Calculations on the gas-phase reaction BiCl2(OMe) → BiCl2 + OMe with PBE0-D3(BJ) yield a d(Bi-O) to the leaving ligand in the reactant of 2.028 Å, an overall Wiberg-Mayer bond order between the leaving ligand and the rest of the complex of 0.80, a relaxed bond force constant k_relaxed for the bond that dissociates of 295 N/m, a total Bader charge of the departing ligand in the reactant complex of -0.56 e and a vertical electronic dissociation energy (unrelaxed fragments) of 279 kJ/mol.
With PBE0-D3(BJ), we obtain for the gas-phase reaction BiMe2(OiPr) → BiMe2 + OiPr a d(Bi-O) to the leaving ligand in the reactant of 2.085 Å, an overall Wiberg-Mayer bond order between the leaving ligand and the rest of the complex of 0.72, a relaxed bond force constant k_relaxed for the bond that dissociates of 251 N/m, a total Bader charge of the departing ligand in the reactant complex of -0.61 e and a vertical electronic dissociation energy (unrelaxed fragments) of 268 kJ/mol.
With PBE0-D3(BJ), we obtain for the gas-phase reaction BiH2(OH) → BiH2 + OH a d(Bi-O) to the leaving ligand in the reactant of 2.073 Å, an overall Wiberg-Mayer bond order between the leaving ligand and the rest of the complex of 0.78, a relaxed bond force constant k_relaxed for the bond that dissociates of 271 N/m, a total Bader charge of the departing ligand in the reactant complex of -0.59 e and a vertical electronic dissociation energy (unrelaxed fragments) of 294 kJ/mol.